{"formula": "amorphous InGaZnO4 of low density (4.75 g/cm³)", "case": "mean spectrum of 8 random O atoms, defect-free, quenched sample 3, 1 eV broadening, energy scale calibrated to ZnO's measured peak", "xc": "r²SCAN with a full core hole", "remark": "not checked against measurements; a learned potential made the glass", "height of the only peak in the O K-edge absorption cross-section [Mb]": 0.93}